- Cl1 F2 K1 in R-3m: SevenNet-l3i5 (machine-learned potential) bulk modulus 21 GPa
- L12 TiPd3, +1.5% biaxial strain parallel to (111), zero out-of-plane strain: MEAM (force field) (remark: without LO-TO splitting) top optical phonon 251 cm-1
- As1 In3 S2 Se4 in Cm, with the lattice vectors of Sb3AsS2Se4: HSEsol calculated smallest direct gap 1.198 eV
- Mg2Pd intermetallic in I4/mmm: PBEsol volume 17.6 Å³/atom
- WRu2Ni intermetallic in I4/mmm: HSE06 calculated band gap 0.00 eV
- Ge4Se2STe in Cmmm: PBEsol lowest optical phonon at the zone centre (negative if imaginary) -88.29 cm⁻¹
- Au2 Ga2 Se1 Te3 in C2, -3.6% biaxial strain parallel to (001), zero out-of-plane strain: HSE06 calculated smallest direct gap 0.526 eV
- indium telluride (In3Te4) in R-3m, under uniaxial strain of +1.5% in the [1-100] direction, other dimensions fixed: BEEF-vdW density of states within about 0.2 eV of the Fermi level 0.248 states/eV per atom, energy relative to the unstrained cell 1.273 meV/atom, uniaxial stress, positive in tension 0.776 GPa
- La2Pt3Si in Pmm2: N12 energy of formation -1.07 eV/atom
- W3TiRh2 in Fmm2: BEEF-vdW density of states within about 0.2 eV of the Fermi level 0.932 states/eV per atom
- TiAu3 intermetallic in P4/mmm: PBEsol bulk modulus 165 GPa
- O4 Pd1 Te1 in C2/c: PBEsol (remark: doubtful) calculated smallest direct gap 0.918 eV
- TaNbPt2 intermetallic in C2/m: BEEF-vdW density of states within about 0.2 eV of the Fermi level 0.870 states/eV per atom
- AlGaSnI6 in R3, +0.5% uniaxial strain along [1-100]: r2SCAN+D3(BJ) (remark: without LO-TO splitting) top optical phonon 375 cm-1
- TiMoRu intermetallic in P4/nmm: SevenNet-l3i5 (machine-learned potential) (remark: without LO-TO splitting) top optical phonon 287 cm-1
- Ga1 O6 P1 Sr2 in I4/m, with the lattice vectors of Sr2GaSbO6: PBE0 calculated smallest direct gap 2.469 eV